CaTaIr (P4/nmm), (101) surface, 7.5 Å film | r²SCAN | mean density of states in a window of roughly ±0.2 eV centred on E<sub>F</sub> 0.834 states/eV per atom
orthorhombic Ag<sub>2</sub>InSn<sub>3</sub>Zr<sub>2</sub> (Fmmm) | PBEsol | mean density of states in a window of roughly ±0.4 eV centred on E<sub>F</sub> 0.454 states/eV per atom | G<sub>VRH</sub> 31.93 GPa | isotropic Young's modulus in the Voigt–Reuss–Hill (VRH) scheme 86.47 GPa | largest normal-mode wavenumber at the simulation cell's Brillouin-zone center 210.5 cm⁻¹ | alloy formation enthalpy from the P4/mmm parent compounds ZrAgIn<sub>2</sub> and ZrAgSn<sub>2</sub> -6.132 meV atom⁻¹ | Voigt-Reuss-Hill Poisson ratio ν<sub>VRH</sub> 0.354
tetragonal B<sub>2</sub>Ti<sub>2</sub>V (P4/mbm), neutral interstitial He, supercell size: 30 atoms | LAK | mean density of states in a window of roughly ±0.4 eV centred on E<sub>F</sub> 0.735 states/eV per atom
monoclinic AlB<sub>7</sub>N<sub>4</sub>P<sub>4</sub> (Cm), isolated sheet, 1-layer-thick film | HSE06+D3(BJ) (remark: doubtful: it includes the strain energy of another functional's geometry) | ΔE<sub>f</sub> -0.33 eV/atom
rhombohedral Sn<sub>2</sub>Te<sub>3</sub> (R-3m) | HSE06 | mean density of states in a window of roughly ±0.4 eV centred on E<sub>F</sub> 0.434 states/eV per atom
monoclinic hafnium digermanide (HfGe<sub>2</sub>) (C2/c) | r²SCAN+D3(BJ)-ATM | mean density of states in a window of roughly ±0.4 eV centred on E<sub>F</sub> 0.269 states/eV per atom
tetragonal platinum monosulfide, (001) biaxial strain, ε<sub>∥</sub> = +1.5% | GFN1-xTB (tight binding) | computed HOMO-LUMO gap 0.000 eV
tetragonal C<sub>5</sub>Ta<sub>2</sub>VW<sub>2</sub> (I4/mmm) | PBEsol | C<sub>33</sub> 745.1 GPa | C<sub>44</sub> 168.1 GPa | Voigt-Reuss-Hill Poisson ratio ν<sub>VRH</sub> 0.250 | aggregate compressional wave velocity V<sub>P</sub> 6.840 km s⁻¹ | transverse acoustic velocity v<sub>T</sub> in polycrystalline form 3.948 km s⁻¹ | Debye temperature from elastic wave velocities 600.1 K
Sc2ZnVO6 (P1) | HSE06 | computed largest energy gap near the Fermi level 2.863 eV | computed HOMO-LUMO gap 2.863 eV | maximum site-projected spin moment 0.803 Bohr magnetons
TaNbCo2 (P21/m) | r²SCAN | average volume per atom 14.1 A^3/atom
monoclinic Al<sub>3</sub>GaIn<sub>3</sub>P<sub>7</sub> (Cm), neutral P monovacancy (site 3 of 7), supercell size: 42 atoms | r²SCAN | mean radial displacement of the defect's first coordination shell (positive outward) -0.160 Å | largest displacement of a host atom 0.749 Å
Ir2BiO6 (P-31m), (11-20) surface, 5.3 Å film | r²SCAN (remark: not the ground state) | mean density of states in a window of roughly ±0.2 eV centred on E<sub>F</sub> 0.482 states/eV per atom | spin polarization P close to the Fermi level -52.74 % | maximum site-projected spin moment 0.259 Bohr magnetons
hexagonal Pt<sub>2</sub>SnU (P6<sub>3</sub>/mmc) | r²SCAN | mean density of states in a window of roughly ±0.4 eV centred on E<sub>F</sub> 0.904 states/eV per atom | spin polarization P close to the Fermi level 32.46 % | maximum site-projected spin moment 2.013 Bohr magnetons
tetragonal AlC<sub>2</sub>Hf (P4/mmm), Al-site Sn, substituted fraction x = 1/8 | PBEsol+SOC | ΔE<sub>sub</sub> 1.58 eV
AgCu3 (P4/mmm), (110) surface, 9.5 Å film | LDA | work function φ 4.65 eV
CoVS3 (P21/m), neutral S vacancy (4-fold site), 30-atom cell, from the pure elements | PET-OMat-S (machine-learned potential) (remark: doubtful: it includes the strain energy of another functional's geometry) | formation energy E<sub>f</sub> 1.75 eV